Simulation summary

- trigonal ordered Ga0.5Al0.5N (space group #156), (0001) biaxial strain, ε = +1.5%: PBEsol computed bandgap 2.60 eV